DFT results

- amorphous InGaZnO4, O atom (of a hydroxyl; neighbours Ga at 1.89 Å (which has 4 O), Zn at 2.01 Å (5 O); H at 0.971 Å; 0.97 Å from the defect) at interstitial H (charge +1; as a hydroxyl; nearest metals Zn at 2.2 Å, Ga at 2.4 Å, In at 2.7 Å, Ga at 2.8 Å and In at 2.9 Å): HSE06 on r2SCAN geometries (remark: such values missed their lab check; a learned potential made the glass) C_Q(¹⁷O) -6.43 MHz, electric-field-gradient (EFG) asymmetry η 0.52
- a-In-Ga-O (cation ratio In:Ga = 3:1), O atom (neighbours Ga at 1.86 Å (which has 4 O), In at 2.09 Å (6 O), In at 2.15 Å (6 O); 3.41 Å from the defect) at an O vacancy (charge +2; the missing O was bonded to 3 In and 1 Ga; nearest metals In at 2.4 Å, In at 2.4 Å, In at 2.7 Å, Ga at 3.0 Å and Ga at 3.5 Å): r2SCAN meta-GGA (remark: such values missed their lab check; a learned potential made the glass; includes a lasting rearrangement of the glass) C_Q(¹⁷O) 3.52 MHz, electric-field-gradient (EFG) asymmetry η 0.64
- a-Ga-Zn-O (cation ratio Ga:Zn = 1:5), O atom (bonded to 1 Ga and 3 Zn; 3.13 Å from the defect) at interstitial H (charge -1; as a hydroxyl; nearest metals Zn at 2.5 Å, Zn at 2.5 Å, Zn at 2.6 Å, Zn at 2.6 Å and Zn at 3.1 Å): r2SCAN meta-GGA (remark: such values missed their lab check; a learned potential made the glass; metals trap two of the electrons, and in HSE06 such forms are almost never as stable as charge +1; includes a lasting rearrangement of the glass) C_Q(¹⁷O) -2.60 MHz, electric-field-gradient (EFG) asymmetry η 0.39
- amorphous In-Ga oxide (In:Ga = 2:1), O atom (bonded to 1 In and 2 Ga; to 1 In and 3 Ga without the defect; 1.83 Å from the defect) at an O vacancy (charge +2; the missing O was bonded to 1 In and 2 Ga; nearest metals Ga at 2.1 Å, In at 2.4 Å, Ga at 2.6 Å, In at 3.3 Å and In at 3.3 Å): LAK on r2SCAN geometries (remark: such values missed their lab check; a learned potential made the glass; the sign means little, as η is near 1) C_Q(¹⁷O) -3.72 MHz
- amorphous In-Ga-Zn-O (In:Ga:Zn = 2:1:1), O atom (bonded to 2 In, 1 Ga and 1 Zn; 3.28 Å from the defect) at interstitial H (charge -1; as a hydroxyl; nearest metals Zn at 2.5 Å, Zn at 2.6 Å, In at 2.6 Å, In at 2.8 Å and Ga at 2.8 Å): HSE06 on r2SCAN geometries (remark: such values missed their lab check; a learned potential made the glass; metals trap two of the electrons, and in HSE06 such forms are almost never as stable as charge +1; includes a lasting rearrangement of the glass) C_Q(¹⁷O) -2.15 MHz
- amorphous In-Ga-Zn-O (In:Ga:Zn = 1:2:1), O atom (bonded to 1 In and 2 Ga at 1.83 to 2.22 Å), sample 4, generated by quenching, no defect introduced: r2SCAN with semicore states (remark: such values missed their lab check; a learned potential made the glass) C_Q(¹⁷O) 5.30 MHz
- a-In-Zn-O (cation ratio In:Zn = 1:3), O atom (bonded to 2 In and 2 Zn; 3.20 Å from the defect) at an O vacancy (charge 0; the missing O was bonded to 2 In and 2 Zn; nearest metals Zn at 1.5 Å, In at 1.9 Å, In at 2.4 Å, Zn at 2.6 Å and Zn at 3.0 Å): HSE06 on r2SCAN geometries (remark: such values missed their lab check; a learned potential made the glass; it may ionize in a larger cell; includes a lasting rearrangement of the glass; the sign means little, as η is near 1) C_Q(¹⁷O) -3.19 MHz
- amorphous In-Ga-Zn-O (In:Ga:Zn = 1:1:2), O atom (bonded to 2 In and 1 Zn at 1.90 to 2.21 Å), sample 1, generated by quenching, no defect introduced: HSE06 on r2SCAN geometries (remark: such values missed their lab check; a learned potential made the glass) C_Q(¹⁷O) 4.43 MHz
- amorphous Ga-Zn oxide (Ga:Zn = 1:1), O atom (neighbours Ga at 1.80 Å (which has 4 O), Ga at 1.89 Å (5 O), Ga at 1.94 Å (3 O); 3.1 Å from the defect) at an O vacancy holding one H (charge -1; as H on metal; the missing O was bonded to 2 Ga and 2 Zn; nearest metals Ga at 1.5 Å, Ga at 1.6 Å, Zn at 1.9 Å, Zn at 2.4 Å and Zn at 2.9 Å): LAK on r2SCAN geometries (remark: such values missed their lab check; a learned potential made the glass; metals trap two of the electrons, and in HSE06 such forms are almost never as stable as charge +1) C_Q(¹⁷O) 4.81 MHz, electric-field-gradient (EFG) asymmetry η 0.46
- amorphous In-Ga-Zn-O (In:Ga:Zn = 5:1:3), O atom (bonded to 1 In and 3 Zn; 3.40 Å from the defect) at interstitial H (charge -1; as H on metal; nearest metals In at 1.8 Å, In at 2.1 Å, Zn at 2.3 Å, In at 3.2 Å and In at 3.3 Å): r2SCAN meta-GGA (remark: such values missed their lab check; a learned potential made the glass; usually not the lowest form at this charge; includes a lasting rearrangement of the glass) C_Q(¹⁷O) -2.34 MHz, electric-field-gradient (EFG) asymmetry η 0.80
- In2O3 in the amorphous phase, O atom (bonded to 4 In at 2.10 to 2.26 Å), sample 2, generated by quenching, no defect introduced: r2SCAN meta-GGA (remark: such values missed their lab check; a learned potential made the glass) C_Q(¹⁷O) -2.22 MHz, electric-field-gradient (EFG) asymmetry η 0.38
- amorphous In-Ga-Zn oxide (In:Ga:Zn = 3:1:1), O atom (bonded to 4 In; 2.73 Å from the defect) at an O vacancy holding two H (charge 0; as two H on metals; the missing O was bonded to 3 In; nearest metals In at 2.0 Å, In at 2.2 Å, In at 2.5 Å, Zn at 2.6 Å and In at 3.6 Å): LAK on r2SCAN geometries (remark: such values missed their lab check; a learned potential made the glass) C_Q(¹⁷O) -2.04 MHz